Computed values

Within RPBE, the (010) surface of W3Ge2Si4 (space group C2/m) (6.9 Å film) is found to have a density of states within about 0.2 eV of the Fermi level of 0.669 states/eV per atom.